An ultrathin sheet of 3R-molybdenum disulphide (R3m, no. 160) (5 monolayers) was studied in LDA (remark: doubtful), where its E_vac − E_CBM equals 4.82 eV. As measured, MoS2 (P63/mmc) has an electron affinity of 4 eV.

Within LDA, the (10-10) surface of trigonal mercury telluride (P3_221, no. 154) (6.9 Å thick film) is found to have an E_vac − E_CBM of 4.14 eV. Measurements on HgTe (F-43m) find an electron affinity of 5.5 eV.

An ultrathin sheet of orthorhombic AsBrSn2 (Pmn2_1, no. 31) (1 layer thick) was studied in rev-vdW-DF2, where its E_vac − E_CBM equals 4.73 eV.

Within RPBE, the (11-20) surface of rhombohedral As2In5NP2 (R3m, no. 160) (6.2 Å thick film) is found to have an E_vac − E_CBM of 4.03 eV.